Calculated properties

When an O atom (neighbours In at 2.06 Å (which has 6 O), In at 2.11 Å (5 O), In at 2.13 Å (7 O)) in amorphous ternary oxide containing indium and gallium in a mole ratio of 2 to 1 (defect-free, melt-quenched sample 3) is calculated with HSE06 ΔSCF on r²SCAN geometries (remark: not checked against measurements; a learned potential made the glass), the O 1s core-level binding energy shift relative to the O average in the defect-free film is -0.71 eV.

We ran r²SCAN ΔSCF on an O atom (neighbours Ga at 1.86 Å (which has 4 O), Ga at 1.94 Å (5 O), Zn at 2.05 Å (5 O), In at 2.36 Å (6 O); 2.26 Å from the defect) at an O vacancy (charge +2; the missing O was bonded to 1 In, 2 Ga and 1 Zn; nearest metals In at 2.3 Å, Ga at 2.3 Å, Ga at 2.4 Å, Zn at 2.9 Å and Ga at 3.0 Å) in non-crystalline In–Ga–Zn oxide with [In]:[Ga]:[Zn] = 3:2:1 (remark: not checked against measurements; a learned potential made the glass; without the cell's charged background, about 0.2 eV higher per unit of positive charge) and found that its O 1s core-level binding energy shift relative to the O average in the defect-free film is 0.59 eV.

We ran PBEsol ΔSCF on HSE06 geometries on an O atom (bonded to 1 H at 1.03 Å and 3 In at 2.15 to 2.22 Å; bonded to the added H; 5.0 Å into the amorphous In2O3 from the interface) at N on O's site with added H (charge +6; 4.6 Å into the amorphous In2O3 from the interface) in a stack of amorphous HfO2 on amorphous In2O3 (remark: atoms' shifts narrowly missed their lab check; one small model of the interface; includes a wider rearrangement of the stack; an unsure alignment; atoms move off their sites) and found that its O 1s core-electron binding energy shift (ΔCEBE), zeroed at the interior average of the amorphous In2O3 film without the defect is 1.02 eV, its initial-state contribution to the O 1s core-level shift relative to the mean line position inside defect-free amorphous In2O3 is 0.48 eV and its final-state shift ΔEFS(O 1s) vs. the mean line inside a-In2O3 without the defect is 0.54 eV.

We ran PBEsol ΔSCF on HSE06 geometries on an O atom (bonded to 1 Zn at 1.94 Å, 1 Ga at 1.99 Å and 1 In at 2.10 Å; 2.8 Å from the defect's centre; 6.6 Å into the amorphous InGaZnO4 from the other interface) at an O vacancy with added 2 H (charge +4; 6.3 Å into the amorphous InGaZnO4 from the interface) in a stack of non-crystalline Al2O3 layer over a non-crystalline InGaZnO4 underlayer (remark: atoms' shifts narrowly missed their lab check; one small model of the interface; includes a wider rearrangement of the stack; an unsure alignment; the passivant doesn't stay bonded at the defect) and found that its O 1s BE shift vs. the same atom without the defect is 0.99 eV, its contribution of initial-state effects to the oxygen 1s XPS shift compared with the same atom without the defect is 1.05 eV and its core-hole screening contribution to the O 1s shift with respect to the same atom in the absence of the defect is -0.06 eV.